zinc-blende GaAs [F-43m], Ti on Ga's site, charge -1, 2 unpaired electrons
functional: HSE06
remark: from a small supercell, whose images affect the defect strongly
distance from Ti to As (the 4 nearest As): 2.53 Å
stretching force constant between Ti and As (the 4 nearest As): 6.8 eV/Å²